DFT results

Calculations on an In substitutional on Al in AgCuAl2S4 (I-42m, no. 121) (substituted fraction x = 1/8) with PBEsol yield an energy of substitution of 1.27 eV.